Calculated properties

Zn3GaRhO6 (R3m)
functional: DFT-r2SCAN
me*: 0.35 m0

Sr2AuP2 (C2/m)
functional: r2SCAN+rVV10
elastic stiffness constant C11: 106 GPa
elastic stiffness constant C12: 27.5 GPa
elastic stiffness constant C13: 46.6 GPa
elastic stiffness constant C22: 145 GPa
elastic stiffness constant C23: 39.6 GPa
elastic stiffness constant C33: 99.4 GPa